DFT results

Compound & Case & Functional & Result \\
\hline
transition state of the gas-phase ligand exchange Ru(acac)2(CO)2 + Al(CH3)2Cl → Ru(acac)Cl(CO)2 + Al(acac)(CH3)2 & singlet path, step 1 of 2; acac: acetylacetonate & ωB97X-V & r(Ru–O) of the scissile bond 2.09 Å; Mayer bond order of the Ru–O bond broken in the reaction 0.48; r(Al–Cl) of the scissile bond 2.21 Å; Mayer bond order of the Al–Cl bond broken in the reaction 0.83; ruthenium–chlorine distance for the bond that the reaction forms 3.06 Å; Mayer bond order of the Ru–Cl bond formed in the reaction 0.20 \\
the reactant complex of the gas-phase protolysis Ru(acac)3 + HCl → Ru(acac)2Cl + Hacac & doublet; Hacac: acetylacetone (enol), acac: acetylacetonate & ωB97X-D3(BJ) & r(Ru–O) of the scissile bond 2.02 Å; Mayer bond order of the Ru–O bond broken in the reaction 0.94; r(H–Cl) of the scissile bond 1.31 Å; Mayer bond order of the H–Cl bond broken in the reaction 0.91; ruthenium–chlorine distance for the bond that the reaction forms 4.34 Å; Mayer bond order of the Ru–Cl bond formed in the reaction 0.00 \\